DFT results

Within PET-MAD-S 1.6 (machine-learned potential), C54-titanium disilicide(0 0 1) surface (film thickness 8.6 Å) is found to have a surface energy of 1.95 J m-2.